Computed values

Calculations on WMo (Cmmm) with PBE yield a unit-cell edge length a of 3.167 angstrom, a cell parameter along the b axis of 4.487 angstrom, a lattice parameter c of 4.488 angstrom, a mass density of 14.57 g/cc, an average distance from each atom to its closest neighbor of 2.746 angstrom and a minimum interatomic distance of 2.746 angstrom.

With PBEsol, we obtain for orthorhombic Fe-Co compound Fe5Co (Cmmm) a near-E_F spin polarization of 22.36 % and a largest on-site spin moment of 2.502 μB.

With PBEsol, we obtain for the (110) surface of MoGeSi (C2/m) (6.0 Å film) a γ_surf of 2.19 J m⁻².

Calculations on a sheet of monoclinic MoS3SeW (Cm) (thickness 1 layer) with PBE0@PBE (remark: doubtful) yield an E_vac − E_CBM of 3.38 eV.

Calculations on tetragonal ordered Mo0.5W0.5O3 (P4/mmm) with PBE yield a theoretical bandgap of 0.25 eV.

Calculations on monoclinic GeN4Si2 (P21/m) with PET-OMAD-S (machine-learned potential) yield an atomic volume of 11.1 A^3/atom.

With PBE, we obtain for rhombohedral Bi2FeAlO6 (bismuth iron aluminum oxide) (R3) a unit-cell edge length a of 5.539 angstrom and a lattice parameter c of 13.85 angstrom.

With HSE06, we obtain for trigonal ordered LiCl0.5Br0.5(11-20) (P3m1) (16.0 Å thin film) a valence band maximum below the vacuum level of 8.06 eV.

Calculations on the (001) surface of orthorhombic YSc2N3 (yttrium scandium nitride) (Cmcm) (7.0 Å thin film) with r2SCAN yield a valence band maximum below the vacuum level of 3.41 eV.

Calculations on Ge_In (site 2 of 2) in trigonal In2GaP3 (indium gallium phosphide) (P3m1) (1/8 substitution) with PBEsol yield a unit-cell edge length a of 4.050 angstrom, a lattice parameter c of 9.867 angstrom, an avg. dopant–NN distance (4 neighbors) of 2.391 angstrom and a per-atom volume change ΔV/V_0 of -0.845 %.

Calculations on In substituting for Pb in ScPb2TaO6 (Amm2) (1 in 6) with r2SCAN yield a total spin magnetic moment of the cell of 1 μB and a largest on-site spin moment of 0.145 μB.

With revPBE, we obtain for rock-salt HNi(110) (10.5 Å thin film) (remark: doubtful) a density of electronic states g(E) within roughly 0.2 eV on either side of the Fermi level of 0.589 states/eV per atom.

With PET-MAD-S 1.6 (machine-learned potential), we obtain for rhombohedral AlInNSb (R3m) a compression modulus of 69 GPa.

Experiment gives bulk Cd0.2Hg0.8Te (alloy, F-43m) a band gap of 0.16 eV (298 K, optical absorption). Calculations on tetragonal ordered Cd0.2Hg0.8Te(100) (I-4m2) (7.1 Å thin film) with PBEsol+D3 yield a theoretical lowest direct band-gap energy E_dir of 1.148 eV.

Calculations on a sheet of ordered InSe0.75S0.25 with PBE0@PBE yield a theoretical bandgap of 2.96 eV.

With PBE+D3(BJ), we obtain for a sheet of monoclinic HfPtSSe3 (Pm) (2-layer slab) a cleaving energy of 0.52 J m⁻².

Calculations on trigonal ordered Sn0.25Si0.75(11-20) (P3m1) (8.1 Å film with H-terminated surfaces) with PBE yield a theoretical lowest direct band-gap energy E_dir of 1.888 eV.

Calculations on a sheet of 2H-NbS2 (P63/mmc) (3 layers) with vdW-DF-C09 yield a work function Φ of 6.19 eV.

With rSCAN, we obtain for a (11-20) film of ordered Cd0.5Hg0.5S (thickness of about 8 Å, with substitution of the outermost S by Te) an E_vac − E_CBM of 3.96 eV.

Calculations on the (11-20) surface of Mg2CdZnO4 (P3m1) (6.7 Å film) with PBE yield an average distance from each atom to its closest neighbor of 1.959 angstrom, a film thickness measured between the outermost atomic centers of 5.620 angstrom and a minimum interatomic distance of 1.883 angstrom.

With PET-OMat-S (machine-learned potential), we obtain for half-Heusler FeSbTa(110) (F-43m) (8.3 Å thin film) a γ_surf of 1.85 J m⁻².

With PBEsol, we obtain for the (11-20) surface of trigonal TiV3Al2C2 (titanium vanadium aluminum carbide) (P3m1) (7.3 Å thin film) a density of electronic states g(E) within roughly 0.2 eV on either side of the Fermi level of 0.680 states/eV per atom.

Calculations on orthorhombic ordered Ga0.4Al0.6Sb(100) (Imm2) (6.5 Å thin film) with PET-OMat-S (machine-learned potential) yield a γ_surf of 0.52 J m⁻².

With r2SCAN, we obtain for trigonal Pb2SnSe3 (lead tin selenide) (P-3m1) a formation energy of -0.59 eV atom⁻¹.